Calculated properties

LAK on r2SCAN geometries gives an O atom (bonded to 1 Ga and 2 Zn at 1.80 to 1.94 Å) (the higher in coupling of 2 such) in a-Ga-Zn-O (cation ratio Ga:Zn = 1:1) (defect-free, melt-quenched sample 7) (remark: such values missed their lab check; a learned potential made the glass) a C_Q (e²qQ/h) of ¹⁷O of 4.03 MHz.

LAK on r2SCAN geometries gives an O atom (bonded to 3 Ga; to 4 Ga without the defect; 3.91 Å from the defect) at an O vacancy with one H 2.4 Å away (charge -1; as H on metal; the missing O was bonded to 4 Ga; the metals nearest to the vacant site are Ga at 1.2 Å, Ga at 1.5 Å, Ga at 3.2 Å, Ga at 3.4 Å and Ga at 3.4 Å) in non-crystalline Ga₂O₃ (remark: such values missed their lab check; a learned potential made the glass; metals trap two of the electrons) a C_Q (e²qQ/h) of ¹⁷O of 4.13 MHz.

LAK on r2SCAN geometries predicts that an O atom (bonded to 1 In and 2 Ga; 3.17 Å from the defect) at interstitial H (charge -1; as H on metal; nearest metals In at 1.9 Å, In at 1.9 Å, Ga at 2.6 Å, In at 3.2 Å and Ga at 3.3 Å) in a-In-Ga-O (cation ratio In:Ga = 2:1) (remark: such values missed their lab check; a learned potential made the glass; usually not the lowest form at this charge; includes a lasting rearrangement of the glass) has a C_Q (e²qQ/h) of ¹⁷O of 4.97 MHz.

LAK on r2SCAN geometries gives an O atom (bonded to 3 In and 1 Zn; 3.78 Å from the defect) at interstitial H (charge +1; as a hydroxyl; nearest metals In at 2.5 Å, Zn at 2.5 Å, Zn at 2.8 Å, In at 2.9 Å and In at 3.0 Å) in amorphous multicomponent oxide with In, Ga and Zn cations in a mole ratio of 3:2:1 (remark: such values missed their lab check; a learned potential made the glass) a C_Q (e²qQ/h) of ¹⁷O of 2.64 MHz.

LAK on r2SCAN geometries gives an O atom (bonded to 4 Zn; 3.32 Å from the defect) at an O vacancy (charge +2; the missing O was bonded to 5 Zn; nearest metals Zn at 2.3 Å, Zn at 2.3 Å, Zn at 2.4 Å, Zn at 2.6 Å and Zn at 2.7 Å) in a-Ga-Zn-O (cation ratio Ga:Zn = 1:5) (remark: such values missed their lab check; a learned potential made the glass; includes a lasting rearrangement of the glass) a C_Q (e²qQ/h) of ¹⁷O of 3.12 MHz.

LAK on r2SCAN geometries gives an O atom (bonded to 2 In and 1 Zn; 2.55 Å from the defect) at an O vacancy with one H 2.4 Å away (charge -1; as H on metal; the missing O was bonded to 2 In, 1 Ga and 1 Zn; the metals nearest to the vacant site are In at 1.5 Å, In at 1.8 Å, Zn at 2.6 Å, Ga at 2.9 Å and Zn at 3.7 Å) in amorphous multicomponent oxide with In, Ga and Zn cations in a mole ratio of 5:1:3 (remark: such values missed their lab check; a learned potential made the glass; it may ionize in a larger cell; metals trap two of the electrons, and in HSE06 such forms are almost never as stable as charge +1) a C_Q (e²qQ/h) of ¹⁷O of 4.70 MHz.

HSE06 on r2SCAN geometries gives an O atom (bonded to 1 In, 1 Ga and 1 Zn; 3.22 Å from the defect) at an O vacancy holding two H (charge 0; as two H on metals; the missing O was bonded to 3 In and 1 Zn; nearest metals In at 2.2 Å, Zn at 2.2 Å, In at 2.3 Å, In at 2.5 Å and Ga at 3.2 Å) in amorphous multicomponent oxide with In, Ga and Zn cations in a mole ratio of 4:1:1 (remark: such values missed their lab check; a learned potential made the glass) a C_Q (e²qQ/h) of ¹⁷O of 5.27 MHz.

DFT-r2SCAN predicts that an O atom (bonded to 2 Ga and 1 Zn; 3.63 Å from the defect) at an O vacancy holding one H (charge +1; as H on metal; the missing O was bonded to 3 Ga; nearest metals Ga at 1.7 Å, Ga at 2.1 Å, Ga at 3.0 Å, Ga at 3.0 Å and Zn at 3.1 Å) in a-Ga-Zn-O (cation ratio Ga:Zn = 2:1) (remark: such values missed their lab check; a learned potential made the glass) has a C_Q (e²qQ/h) of ¹⁷O of 5.08 MHz and a ηQ of 0.23.

LAK on r2SCAN geometries predicts that an O atom (neighbours Ga at 1.79 Å (which has 4 O), In at 2.06 Å (4 O), Zn at 2.08 Å (5 O); 3.28 Å from the defect) at an O vacancy holding one H (charge -1; as H on metal; the missing O was bonded to 3 In and 1 Ga; nearest metals Ga at 1.6 Å, In at 1.8 Å, In at 2.3 Å, In at 2.7 Å and In at 3.4 Å) in amorphous multicomponent oxide with In, Ga and Zn cations in a mole ratio of 3:1:1 (remark: such values missed their lab check; a learned potential made the glass; metals trap two of the electrons, and in HSE06 such forms are almost never as stable as charge +1) has a C_Q (e²qQ/h) of ¹⁷O of 4.67 MHz and a ηQ of 0.66.

HSE06 on r2SCAN geometries predicts that an O atom (bonded to 1 In and 3 Zn; 2.91 Å from the defect) at an O vacancy holding two H (charge 0; as two H on metals; the missing O was bonded to 2 In and 2 Zn; nearest metals Zn at 1.9 Å, In at 2.2 Å, In at 2.5 Å, Zn at 2.7 Å and Zn at 3.6 Å) in a-In-Zn-O (cation ratio In:Zn = 1:5) (remark: such values missed their lab check; a learned potential made the glass) has a C_Q (e²qQ/h) of ¹⁷O of -2.16 MHz.

LAK on r2SCAN geometries gives an O atom (bonded to 1 Ga and 3 Zn; 2.96 Å from the defect) at interstitial H (charge +1; as a hydroxyl; nearest metals Ga at 2.3 Å, Ga at 2.4 Å, Zn at 2.5 Å, Zn at 2.9 Å and Ga at 3.1 Å) in amorphous In-Ga-Zn oxide (In:Ga:Zn = 1:3:2) (remark: such values missed their lab check; a learned potential made the glass; includes a lasting rearrangement of the glass) a C_Q (e²qQ/h) of ¹⁷O of 1.62 MHz.

HSE06 on r2SCAN geometries gives an O atom (bonded to 1 In and 2 Ga; to 2 In and 1 Ga without the defect; 3.35 Å from the defect) at interstitial H (charge -1; as a hydroxyl; nearest metals Ga at 2.5 Å, In at 2.7 Å, Ga at 3.1 Å, In at 3.2 Å and Ga at 3.2 Å) in a-In-Ga-O (cation ratio In:Ga = 1:2) (remark: such values missed their lab check; a learned potential made the glass; the structure isn't a minimum in HSE06; metals trap two of the electrons, and in HSE06 such forms are almost never as stable as charge +1; includes a lasting rearrangement of the glass) a C_Q (e²qQ/h) of ¹⁷O of 5.55 MHz.